VPtAl [P63/mmc], (11-24) surface by DFT-r2SCAN → workfunction 4.44 eV
eta-Pd2Zr4O by DFT-r2SCAN → avg. imaginary dielectric constant from band-to-band transitions (800–2500 nm) 36.6, spectrally averaged (700–1350 nm) volume-normalised absorption of a small nanosphere in water 5.4 μm² per μm³, spectrally averaged (400–700 nm) volume-normalised absorption of a small nanosphere in water 14.3 μm² per μm³